When Mg on Al's site in alpha-Al2O3 (R-3c) (charge +1, spin 1, about C1 symmetry, nucleus: Al with 6 O at 1.83 to 1.99 Å, 6.6 Å from the atom with the most spin) is calculated with HSE (remark: the isotropic part lacks core polarization), the smallest-magnitude principal value of the ²⁷Al hyperfine tensor is -10.8 MHz, the principal ²⁷Al hyperfine coupling of second-largest magnitude is -11.8 MHz and the largest-magnitude principal value of the ²⁷Al hyperfine tensor is -12.3 MHz.